Ruddlesden–Popper Ba3Sn2O7 (001) | DFT (r2SCAN) | γ_surf 0.54 J m⁻²
Cu4(SO4)Te (201) (P213, cubic) | DFT (r2SCAN) | γ_surf 0.43 J m⁻²
CCl2F2 (210) (Fdd2, orthorhombic) | r2SCAN+rVV10 | γ_surf 0.10 J m⁻²
L12 Cu3Al (221) | DFT (r2SCAN) | γ_surf 1.67 J m⁻²
YCu4Si2 (Cmmm), (150) surface | DFT (r2SCAN) | γ_surf 1.48 J m⁻²
MgCuAs (410) (Pnma, orthorhombic) | DFT (r2SCAN) | γ_surf 0.65 J m⁻²
Tl3Mn2F7 (001) (I4/mmm, tetragonal) | DFT (r2SCAN) | γ_surf 0.16 J m⁻²
InAlO2 (0001) (R-3m, rhombohedral) | DFT (r2SCAN) | γ_surf 0.56 J m⁻²
Nb13In3 (011) (Amm2, orthorhombic) | DFT (r2SCAN) | γ_surf 1.67 J m⁻²
L10 PdAu (100) (P4/mmm, tetragonal) | DFT (r2SCAN) | γ_surf 1.45 J m⁻²
AlV3O9 (100) (C2/c, monoclinic) | DFT (r2SCAN) | γ_surf 0.71 J m⁻²
Sc2GeS4 (001) (Pnma, orthorhombic) | DFT (r2SCAN) | γ_surf 0.46 J m⁻²